Simulation summary

We ran optB86b-vdW on beryllium zinc selenide (Be2ZnSe3) (space group Cc) and found that its theoretical smallest direct gap is 2.931 eV. We ran vdW-DF3-opt2 on lanthanum zirconium germanide (LaZrGe) (space group P4/nmm) and found that its density of states within about 0.4 eV of the Fermi energy is 1.248 states/eV per atom. When Cu12AlAg3 (space group Immm) is calculated with PBEsol (remark: doubtful: it relaxed to a cell whose proportions differ from the given one's by over 8%), the formation enthalpy is 0.01 eV/atom. We ran r2SCAN on a neutral gold-on-copper antisite (next to 1 Au and 11 Cu) in intermetallic AuCu4 (space group Immm) (Cu-rich case, periodic cell with 35 atoms) and found that its energy of formation is -0.06 eV. When Ti12NiAl3 (space group P4/mmm) is calculated with PBEsol, the density of states within about 0.4 eV of the Fermi energy is 1.225 states/eV per atom. When Mg2Ge2PAs3 (space group C2) is calculated with PBEsol, the theoretical largest energy gap near the Fermi level is 0.924 eV and the theoretical electronic gap between occupied and empty levels is 0.924 eV. When intermetallic EuCa2Sn4 (space group Immm) is calculated with r2SCAN, the magnetization M is 1.01 Bohr magnetons per atom. We ran AM05+SOC on intermetallic HfPtNiZn (space group F-43m) and found that its density of states within about 0.4 eV of the Fermi energy is 0.592 states/eV per atom.